First-principles data

Crystal & Symmetry & Functional & Result & experimental value \\
\hline
fluorite iridium dioxide & Fm$\bar{3}$m, #225 & GGA-PBEsol & density 12.63 g/cm³ & IrO2 (P42/mnm): density = 11.655 g/cm³ \\
Al$_2$Ga$_3$P$_5$ & I$\bar{4}$m2, #119 & PET-OMat-S (machine-learned potential) & cell volume per atom 20.9 Å³ per atom & - \\